DFT results

[rev-vdW-DF2] atomic H adsorbed on Co/Si-terminated CoSi(100) precovered with 1.3 iPr-amd per nm², 1.56 nm² cell, iPr-amd: N,N'-diisopropylacetamidinate: shortest H–Co bond length between adsorbate and surface = 1.63 Å, shortest H–Si bond length between adsorbate and surface = 1.75 Å